Simulation summary

Q: What does a collision-limit estimate on PBE0-D3(BJ) give for the gas-phase reaction AlCl3(py) → AlCl3 + pyridine (py: pyridine) (remark: not checked against measurements)?
A: The log10 of an upper bound on the high-pressure rate constant in s⁻¹ at 200 °C is -1.0, the log10 of an upper bound on the high-pressure rate constant in s⁻¹ at 300 °C is 2.4 and the log10 of an upper bound on the high-pressure rate constant in s⁻¹ at 400 °C is 4.7.

Task: estimate the a collision-limit estimate on r2SCAN-D4//PBE0-D3(BJ) result for the gas-phase reaction LaH3 → LaH2 + H (remark: not checked against measurements).
Answer: log10 of an upper bound on the high-pressure rate constant in s⁻¹ at 200 °C -14.7, log10 of an upper bound on the high-pressure rate constant in s⁻¹ at 300 °C -9.3 and log10 of an upper bound on the high-pressure rate constant in s⁻¹ at 400 °C -5.5

Q: What does a collision-limit estimate on PBE0-D3(BJ) give for the gas-phase reaction BMe2(NEt2) → BMe2 + NEt2 (remark: not checked against measurements)?
A: The log10 of an upper bound on the high-pressure rate constant in s⁻¹ at 200 °C is -34.0, the log10 of an upper bound on the high-pressure rate constant in s⁻¹ at 300 °C is -24.5 and the log10 of an upper bound on the high-pressure rate constant in s⁻¹ at 400 °C is -17.8.

Q: What does a collision-limit estimate on r2SCAN-D4//PBE0-D3(BJ) give for the gas-phase reaction ZnCl2(NH2Me) → ZnCl2 + MeNH2 (remark: not checked against measurements)?
A: The log10 of an upper bound on the high-pressure rate constant in s⁻¹ at 200 °C is 5.6, the log10 of an upper bound on the high-pressure rate constant in s⁻¹ at 300 °C is 7.5 and the log10 of an upper bound on the high-pressure rate constant in s⁻¹ at 400 °C is 8.8.

Q: What does a collision-limit estimate on r2SCAN-D4//PBE0-D3(BJ) give for the gas-phase reaction ZnMe2(NMe3) → ZnMe2 + NMe3 (remark: not checked against measurements; at the collision or kT/h limit)?
A: The log10 of an upper bound on the high-pressure rate constant in s⁻¹ at 300 °C is 13.1.

Q: What does a collision-limit estimate on PBE0-D3(BJ) give for the gas-phase reaction GeH3(SiH3) → GeH2(SiH3) + H (remark: not checked against measurements)?
A: The log10 of an upper bound on the high-pressure rate constant in s⁻¹ at 200 °C is -19.1, the log10 of an upper bound on the high-pressure rate constant in s⁻¹ at 300 °C is -12.8 and the log10 of an upper bound on the high-pressure rate constant in s⁻¹ at 400 °C is -8.3.

Q: What does a collision-limit estimate on CCSD(T)//PBE0-D3(BJ) give for the gas-phase reaction [AlH2(OiPr)]2 → 2 AlH2(OiPr) (remark: not checked against measurements)?
A: The log10 of an upper bound on the high-pressure rate constant in s⁻¹ at 200 °C is -7.4, the log10 of an upper bound on the high-pressure rate constant in s⁻¹ at 300 °C is -2.5 and the log10 of an upper bound on the high-pressure rate constant in s⁻¹ at 400 °C is 0.9.

Task: estimate the a collision-limit estimate on PBE0-D3(BJ) result for the gas-phase reaction Hf(OMe)3(SH) → Hf(OMe)3 + SH (remark: not checked against measurements).
Answer: log10 of an upper bound on the high-pressure rate constant in s⁻¹ at 200 °C -24.1, log10 of an upper bound on the high-pressure rate constant in s⁻¹ at 300 °C -16.5 and log10 of an upper bound on the high-pressure rate constant in s⁻¹ at 400 °C -11.2